Computed values

| Formula | System | Theory | Density of states within about 0.2 eV of the Fermi level [states/eV per atom] | Mean Fermi velocity [10⁵ m/s] | Drude plasma energy (mean over directions) [eV] | Resistivity times mean free path, ρλ (mean over directions) [10⁻¹⁶ Ω m²] | Mean in-plane stress, positive in tension [GPa] | experimental value |
|---|---|---|---|---|---|---|---|---|
| Au | ε_biax = +3% in the (110) plane, all other strains zero | PBEsol | 0.295 | 13.13 | 8.669 | 8.720 | 9.127 | unstrained Au (Fm-3m): plasma energy = 9.03 eV |